Simulation summary

When the Cu-Ir-Pb compound Cu3Ir4Pb2 (#164) is calculated with DFT-HSE06, the density of states within about 0.2 eV of the Fermi energy is 0.400 states/eV per atom. When the Ir-Al compound IrAl2 (#71) is calculated with DFT (LDA), the density of states within about 0.2 eV of the Fermi energy is 0.185 states/eV per atom and the average vF is 7.709 10⁵ m/s.